Compound; Space group; Functional; Separation of the two highest valence bands in the VBM spin channel [eV]
ZrAg₂KF₈; No. 2; r2SCAN meta-GGA; 0.23